formula & space group & method & computed least direct gap by G0W0 with spin-orbit coupling [eV] & computed excess of the least direct gap over the band gap by G0W0 with spin-orbit coupling [eV] \\
\hline
KAuO & I4/mmm & G₀W₀@r²SCAN (with r²SCAN's spin-orbit coupling added) & 3.51 & 0.29 \\
CdAl2GeN4 & Pmn21 & G₀W₀@r²SCAN (with r²SCAN's spin-orbit coupling added) & 3.83 & 0.13 \\
ordered Mg₀.₇₅Zn₀.₂₅O & Pm-3m & G₀W₀@r²SCAN (with r²SCAN's spin-orbit coupling added) & 6.41 & 1.27 \\
ordered CdSe₀.₇₅S₀.₂₅ & Pmm2 & G₀W₀@r²SCAN (with r²SCAN's spin-orbit coupling added) & 1.73 & 0.00 \\
ZnSn(BO3)2 & R-3 & G₀W₀@r²SCAN (with r²SCAN's spin-orbit coupling added) & 6.45 & 0.41 \\
Bi3VO7 & P-1 & G₀W₀@r²SCAN (with r²SCAN's spin-orbit coupling added) & 4.22 & 0.00 \\
Rb₂Sc₂B₂TeO₁₀ & P2₁/c & G₀W₀@r²SCAN (with r²SCAN's spin-orbit coupling added) & 5.85 & 0.11 \\
SrAu₂SnS₄ & C222₁ & G₀W₀@r²SCAN (with r²SCAN's spin-orbit coupling added) & 2.06 & 0.44 \\